RhSi in Pnma, no. 62, Cr-on-Si substitution (CrSi)
functional: r2SCAN meta-GGA
remark: not checked against measurements
dissolution energy of Cr with elemental bulk Cr and Si as reference states: 2.77 eV

single interstitial Sn atom in a-Ru80P20, relaxed from the largest voids, mean over sites
functional: PBEsol on r2SCAN geometries
remark: not checked against measurements; a learned potential made the glass
E_sol vs. bulk Sn: 0.80 eV
E_sol at the saddle point of the easiest hop, referenced to bulk Sn: 2.70 eV